First-principles data

In5Bi3 in I4/mcm by r2SCAN+rVV10 -> mean force-constant self-term for In 33 N/m, mean force-constant self-term for Bi 41 N/m
LaGaSe2 in Pm by r2SCAN+rVV10 -> mean force-constant self-term for La 123 N/m, mean force-constant self-term for Ga 87 N/m, mean force-constant self-term for Se 93 N/m
ordered InSb0.75As0.25 in P-43m by r2SCAN+rVV10 -> mean force-constant self-term for In 114 N/m, mean force-constant self-term for Sb 135 N/m, mean force-constant self-term for As 131 N/m
NiCaGe2 in Cmcm by DFT-r2SCAN -> mean force-constant self-term for Ca 71 N/m, mean force-constant self-term for Ni 131 N/m, mean force-constant self-term for Ge 121 N/m
4Hc-TaSe2 in P63mc by r2SCAN+rVV10 -> mean force-constant self-term for Ta 241 N/m
Nb2Y5O12 in C2/m by DFT-r2SCAN -> mean force-constant self-term for Y 217 N/m, mean force-constant self-term for Nb 432 N/m, mean force-constant self-term for O 184 N/m
Al2Ca3Si2 in Immm by DFT-r2SCAN -> mean force-constant self-term for Ca 61 N/m, mean force-constant self-term for Al 125 N/m, mean force-constant self-term for Si 104 N/m
1T-GeI2 by r2SCAN+rVV10 -> mean force-constant self-term for Ge 48 N/m, mean force-constant self-term for I 47 N/m
PdCa4O6 in R-3c by DFT-r2SCAN -> mean force-constant self-term for Ca 132 N/m, mean force-constant self-term for Pd 624 N/m, mean force-constant self-term for O 164 N/m
Zr8C5N3 in R-3m by DFT-r2SCAN -> mean force-constant self-term for Zr 248 N/m, mean force-constant self-term for C 213 N/m, mean force-constant self-term for N 167 N/m
wurtzite CdO by DFT-r2SCAN -> mean force-constant self-term for Cd 144 N/m, mean force-constant self-term for O 149 N/m
AgGaSe2 in P-4m2 by r2SCAN+rVV10 -> mean force-constant self-term for Ag 54 N/m, mean force-constant self-term for Ga 145 N/m, mean force-constant self-term for Se 132 N/m
U3NiO10 in P-1 by r2SCAN+U -> mean force-constant self-term for Ni 169 N/m, mean force-constant self-term for U 652 N/m, mean force-constant self-term for O 182 N/m
antifluorite Li2Se in Fm-3m by DFT-r2SCAN -> mean force-constant self-term for Li 43 N/m, mean force-constant self-term for Se 85 N/m
TbCl2F in C2/c by DFT-r2SCAN -> mean force-constant self-term for Tb 182 N/m, mean force-constant self-term for Cl 75 N/m, mean force-constant self-term for F 102 N/m
AlTi2C in R3m by DFT-r2SCAN -> mean force-constant self-term for Ti 258 N/m, mean force-constant self-term for Al 84 N/m, mean force-constant self-term for C 271 N/m
Lu6Ge4O17 in P2/c by DFT-r2SCAN -> mean force-constant self-term for Lu 251 N/m, mean force-constant self-term for Ge 599 N/m, mean force-constant self-term for O 247 N/m
AuF4 in Fdd2 by DFT-r2SCAN -> mean force-constant self-term for Au 625 N/m, mean force-constant self-term for F 140 N/m
NbBa2N3 in C2/c by DFT-r2SCAN -> mean force-constant self-term for Ba 85 N/m, mean force-constant self-term for Nb 578 N/m, mean force-constant self-term for N 184 N/m
stannite-type InZn2CuSe4 by DFT-r2SCAN -> mean force-constant self-term for Cu 61 N/m, mean force-constant self-term for Zn 93 N/m, mean force-constant self-term for In 141 N/m, mean force-constant self-term for Se 135 N/m
GaMnB in Cmmm by DFT-r2SCAN -> mean force-constant self-term for Mn 204 N/m, mean force-constant self-term for Ga 95 N/m, mean force-constant self-term for B 242 N/m
CaNi2FeP3O12 in Imma by r2SCAN+U -> mean force-constant self-term for Ca 60 N/m, mean force-constant self-term for Ni 209 N/m, mean force-constant self-term for Fe 291 N/m, mean force-constant self-term for P 982 N/m, mean force-constant self-term for O 342 N/m
half-Heusler NiMgSb in F-43m by DFT-r2SCAN -> mean force-constant self-term for Mg 84 N/m, mean force-constant self-term for Ni 104 N/m, mean force-constant self-term for Sb 129 N/m
Sr2C3 in Fdd2 by DFT-r2SCAN -> mean force-constant self-term for Sr 98 N/m, mean force-constant self-term for C 425 N/m
Pt2NiSe6 in C2/m by r2SCAN+rVV10 -> mean force-constant self-term for Ni 216 N/m, mean force-constant self-term for Pt 300 N/m, mean force-constant self-term for Se 144 N/m
AlSiO3 in P-31m by DFT-r2SCAN -> mean force-constant self-term for Al 348 N/m, mean force-constant self-term for Si 580 N/m, mean force-constant self-term for O 324 N/m
PbBiO(PO4) in P-1 by DFT-r2SCAN -> mean force-constant self-term for Pb 86 N/m, mean force-constant self-term for Bi 222 N/m, mean force-constant self-term for P 945 N/m, mean force-constant self-term for O 266 N/m
Li2O in P42/mnm by DFT-r2SCAN -> mean force-constant self-term for Li 96 N/m, mean force-constant self-term for O 158 N/m
24R-SiC in R3m by DFT-r2SCAN -> mean force-constant self-term for Si 421 N/m, mean force-constant self-term for C 406 N/m
half-Heusler BiCuMg by DFT-r2SCAN -> mean force-constant self-term for Mg 52 N/m, mean force-constant self-term for Cu 72 N/m, mean force-constant self-term for Bi 104 N/m
TiNa3Cl6 in P21/c by r2SCAN+U -> mean force-constant self-term for Na 28 N/m, mean force-constant self-term for Ti 179 N/m, mean force-constant self-term for Cl 61 N/m
TbCrO3 in Pnma by r2SCAN+U -> mean force-constant self-term for Tb 230 N/m, mean force-constant self-term for Cr 378 N/m, mean force-constant self-term for O 210 N/m